Simulation summary

| compound | space group | system | method | result |
|---|---|---|---|---|
| Cu2CdSnSSe3 | Cm, No. 8 | Cl-for-Se substitution (site 2 of 2), substituted fraction x = 1/12 | HISS | theoretical gap between filled and empty levels 0.707 eV; net spin moment of the cell 1 μB; largest spin moment on one atom 0.183 μB |
| GeSb4Se4 | P-3m1, No. 164 | - | optB88-vdW | theoretical gap between filled and empty levels 0.000 eV |